Computed values

Ag4Zn3 [I4/mmm]; r2SCAN-L; electronic DOS in a window of about ±0.2 eV centered on the Fermi energy 0.247 states/eV per atom
Hf4MgC2As [P-6m2], +1.6% uniaxial strain along [0001], other dimensions held; TASK; electronic DOS in a window of about ±0.2 eV centered on the Fermi energy 0.435 states/eV per atom
W3MoCu2Co10 [P4/mmm]; DFT (r2SCAN); net magnetic moment μ 0.32 μB/atom
Ir<sub>4</sub>CoAl<sub>5</sub> [P4/mmm]; SevenNet-0 (machine-learned potential) (remark: without LO-TO splitting); maximum zone-center phonon frequency (no LO-TO splitting) 391 cm⁻¹
Al<sub>4</sub>Co<sub>5</sub> [I4/mmm], on the lattice of Fe4Co5; DFT (r2SCAN); Debye temperature derived from elastic moduli 599.4 K
SrPdSb<sub>3</sub> [I4mm]; DFT (r2SCAN); C33 89.98 GPa; C44 13.73 GPa; Poisson's ratio (Hill) 0.403; polycrystalline longitudinal elastic wave velocity v<sub>l</sub> 3.406 km/s; aggregate shear-wave velocity V<sub>S</sub> 1.374 km/s; Debye temperature derived from elastic moduli 153.7 K
CaCoNiGe2 [I-4m2], -2% biaxial strain in the (001) plane; DFT (r2SCAN); electronic DOS in a window of about ±0.2 eV centered on the Fermi energy 0.439 states/eV per atom; electron spin polarization in an energy window around E<sub>F</sub> 21.67 %; maximum spin magnetic moment on a single atom 0.972 μ_B; strain energy 6.815 meV/atom; average in-plane normal stress (+ tensile, − compressive) -3.363 GPa
HfNi<sub>6</sub>As [P4/mmm]; MACE-MPA-0 (machine-learned potential); Voigt–Reuss–Hill shear modulus 77.23 GPa; VRH Young's modulus 202.3 GPa; C11 263.0 GPa; C12 130.8 GPa; C13 136.4 GPa; C33 258.4 GPa
TlPtBiO<sub>6</sub> [P312]; MACE-MPA-0 (machine-learned potential); V/N 14.0 A^3/atom
Ti6RhPd [Pm-3]; DFT (r2SCAN); ΔH<sub>f</sub> -0.39 eV/atom
Ni<sub>5</sub>Au [P4/mmm]; hybrid DFT (HSE06) (remark: doubtful: the run may have ended in a false, metastable or unconverged electronic or spin state); electronic DOS in a window of about ±0.2 eV centered on the Fermi energy 0.358 states/eV per atom; electron spin polarization in an energy window around E<sub>F</sub> -40.34 %; C11 317.0 GPa; C12 -20.86 GPa; C13 169.4 GPa; C33 151.4 GPa
FePt<sub>2</sub>Ni [P2/m]; DFT-PBEsol; electronic DOS in a window of about ±0.2 eV centered on the Fermi energy 0.952 states/eV per atom; Fermi velocity averaged over the Fermi surface 3.388 10⁵ m/s; electron spin polarization in an energy window around E<sub>F</sub> -60.11 %; maximum spin magnetic moment on a single atom 2.973 μ_B
RuCoNiAl<sub>3</sub> [P-3m1], P-3m1 order with 0% unlike pairs; DFT (r2SCAN); density 6.851 g/cm3; ⟨d<sub>NN</sub>⟩ 2.452 angstrom; unit-cell parameter a 4.092 angstrom; unit cell dimension c 10.01 angstrom
U<sub>2</sub>Co<sub>3</sub>Si [P6<sub>3</sub>/mmc], +3.6% biaxial strain in the (0001) plane, other dimensions held; BEEF-vdW; electronic DOS in a window of about ±0.4 eV centered on the Fermi energy 1.504 states/eV per atom; electron spin polarization in an energy window around E<sub>F</sub> 31.38 %; maximum spin magnetic moment on a single atom 1.281 μ_B
TiW2CrN4 [P3m1]; DFT (r2SCAN); electronic DOS in a window of about ±0.4 eV centered on the Fermi energy 0.522 states/eV per atom
wurtzite gallium monoarsenide [P6<sub>3</sub>mc], -1.5% biaxial strain in the (11-20) plane; hybrid DFT (HSE06); calculated VBM–CBM gap 1.30 eV; vs expt.: unstrained GaAs (cubic, F-43m): band gap 1.4 eV (298 K)